[r2SCAN + SOC] alpha-NaFeO2-type SrHfN2 [R-3m], holes (remark: The undoped crystal's own electrons and holes change the coefficient by 10 μV/K or more up to 10¹⁸ per cm³ at 600 K and up to 10¹⁹ at 900 K, and the second set's often at heavier doping and lower temperature too. Those values, of which some even have their sign reversed, hang on the gap, and on giving electrons and holes the same relaxation time. r2SCAN usually makes a gap too narrow. HSE06 gives these bands a gap of 1.13 eV): Seebeck coefficient (1e+18 cm⁻³ doping, 600 K) = 501 uV/K, Seebeck coefficient (1e+19 cm⁻³ doping, 600 K) = 367 uV/K, Seebeck coefficient (1e+20 cm⁻³ doping, 600 K) = 197 uV/K, Seebeck coefficient (1e+21 cm⁻³ doping, 600 K) = 98 uV/K
[r2SCAN + SOC] BiZn2VO6 [P-1, triclinic], n-type carriers: Seebeck coefficient (1e+18 cm⁻³ doping, 600 K) = -787 uV/K, Seebeck coefficient (1e+19 cm⁻³ doping, 600 K) = -588 uV/K, Seebeck coefficient (1e+20 cm⁻³ doping, 600 K) = -390 uV/K, Seebeck coefficient (1e+21 cm⁻³ doping, 600 K) = -191 uV/K
[r2SCAN + SOC] PbZrO3 [Pba2, orthorhombic], n-type carriers: Seebeck coefficient (1e+18 cm⁻³ doping, 600 K) = -571 uV/K, Seebeck coefficient (1e+19 cm⁻³ doping, 600 K) = -374 uV/K, Seebeck coefficient (1e+20 cm⁻³ doping, 600 K) = -188 uV/K, Seebeck coefficient (1e+21 cm⁻³ doping, 600 K) = -53 uV/K
[HSE06 + SOC] BiZrO4 [P-1, triclinic], valence-band holes: Seebeck coefficient (1e+18 cm⁻³ doping, 600 K) = 767 uV/K, Seebeck coefficient (1e+19 cm⁻³ doping, 600 K) = 569 uV/K, Seebeck coefficient (1e+20 cm⁻³ doping, 600 K) = 370 uV/K, Seebeck coefficient (1e+21 cm⁻³ doping, 600 K) = 170 uV/K
[r2SCAN + SOC] Ba2Ca2BiSbS [I4mm, tetragonal], n-type carriers (remark: The undoped crystal's own electrons and holes change the coefficient by 10 μV/K or more up to 10¹⁸ per cm³ at 600 K and up to 10¹⁹ at 900 K, and the second set's often at heavier doping and lower temperature too. Those values hang on the gap, and on giving electrons and holes the same relaxation time. r2SCAN usually makes a gap too narrow. HSE06 gives these bands a gap of 0.56 eV): Seebeck coefficient (1e+18 cm⁻³ doping, 600 K) = -346 uV/K, Seebeck coefficient (1e+19 cm⁻³ doping, 600 K) = -249 uV/K, Seebeck coefficient (1e+20 cm⁻³ doping, 600 K) = -101 uV/K
[HSE06 + SOC] Sc2S3 [Fddd, orthorhombic], n-type carriers: Seebeck coefficient (1e+18 cm⁻³ doping, 600 K) = -607 uV/K, Seebeck coefficient (1e+19 cm⁻³ doping, 600 K) = -409 uV/K, Seebeck coefficient (1e+20 cm⁻³ doping, 600 K) = -218 uV/K, Seebeck coefficient (1e+21 cm⁻³ doping, 600 K) = -66 uV/K
[HSE06 + SOC] Mg2HgSe3 [Cc, monoclinic], n-type carriers: Seebeck coefficient (1e+18 cm⁻³ doping, 600 K) = -367 uV/K, Seebeck coefficient (1e+19 cm⁻³ doping, 600 K) = -181 uV/K, Seebeck coefficient (1e+20 cm⁻³ doping, 600 K) = -57 uV/K
[HSE06 + SOC] YRh3C [Pm-3m, cubic], n-type carriers: Seebeck coefficient (1e+18 cm⁻³ doping, 600 K) = -15 uV/K, Seebeck coefficient (1e+19 cm⁻³ doping, 600 K) = -15 uV/K, Seebeck coefficient (1e+20 cm⁻³ doping, 600 K) = -16 uV/K, Seebeck coefficient (1e+21 cm⁻³ doping, 600 K) = -25 uV/K
[HSE06 + SOC] Cs2Hg3Ge2S8 [P-1, triclinic], valence-band holes: Seebeck coefficient (1e+18 cm⁻³ doping, 600 K) = 730 uV/K, Seebeck coefficient (1e+19 cm⁻³ doping, 600 K) = 532 uV/K, Seebeck coefficient (1e+20 cm⁻³ doping, 600 K) = 335 uV/K, Seebeck coefficient (1e+21 cm⁻³ doping, 600 K) = 146 uV/K
[r2SCAN + SOC] CdInSbSe [R3m, rhombohedral], n-type carriers (remark: The undoped crystal's own electrons and holes change the coefficient by 10 μV/K or more up to 10¹⁸ per cm³ at 300 K, up to 10¹⁹ at 600 K and up to 10¹⁹ at 900 K, and the second set's often at heavier doping and lower temperature too. Those values hang on the gap, and on giving electrons and holes the same relaxation time. r2SCAN usually makes a gap too narrow. HSE06 gives these bands a gap of 0.18 eV): Seebeck coefficient (1e+18 cm⁻³ doping, 600 K) = -36 uV/K, Seebeck coefficient (1e+19 cm⁻³ doping, 600 K) = -100 uV/K
[HSE06 + SOC] Cs2TeO3 [P321, trigonal], valence-band holes: Seebeck coefficient (1e+18 cm⁻³ doping, 600 K) = 776 uV/K, Seebeck coefficient (1e+19 cm⁻³ doping, 600 K) = 578 uV/K, Seebeck coefficient (1e+20 cm⁻³ doping, 600 K) = 379 uV/K, Seebeck coefficient (1e+21 cm⁻³ doping, 600 K) = 182 uV/K
[HSE06 + SOC] Cs2TlBiF6 [Fm-3m, cubic], valence-band holes: Seebeck coefficient (1e+18 cm⁻³ doping, 600 K) = 459 uV/K, Seebeck coefficient (1e+19 cm⁻³ doping, 600 K) = 265 uV/K, Seebeck coefficient (1e+20 cm⁻³ doping, 600 K) = 103 uV/K
[HSE06] M-fergusonite SmNbO4, n-type carriers: Seebeck coefficient (1e+18 cm⁻³ doping, 600 K) = -728 uV/K, Seebeck coefficient (1e+19 cm⁻³ doping, 600 K) = -530 uV/K, Seebeck coefficient (1e+20 cm⁻³ doping, 600 K) = -335 uV/K, Seebeck coefficient (1e+21 cm⁻³ doping, 600 K) = -158 uV/K
[r2SCAN + SOC] SrTa2V2O11 [Cm, monoclinic], valence-band holes: Seebeck coefficient (1e+18 cm⁻³ doping, 600 K) = 770 uV/K, Seebeck coefficient (1e+19 cm⁻³ doping, 600 K) = 572 uV/K, Seebeck coefficient (1e+20 cm⁻³ doping, 600 K) = 375 uV/K, Seebeck coefficient (1e+21 cm⁻³ doping, 600 K) = 190 uV/K
[r2SCAN + SOC] Zn2GeO4 [R-3], electrons: Seebeck coefficient (1e+18 cm⁻³ doping, 600 K) = -431 uV/K, Seebeck coefficient (1e+19 cm⁻³ doping, 600 K) = -239 uV/K, Seebeck coefficient (1e+20 cm⁻³ doping, 600 K) = -85 uV/K
[r2SCAN + SOC] Rb3ScCl6 [Fm-3m, cubic], valence-band holes: Seebeck coefficient (1e+18 cm⁻³ doping, 600 K) = 802 uV/K, Seebeck coefficient (1e+19 cm⁻³ doping, 600 K) = 603 uV/K, Seebeck coefficient (1e+20 cm⁻³ doping, 600 K) = 405 uV/K, Seebeck coefficient (1e+21 cm⁻³ doping, 600 K) = 205 uV/K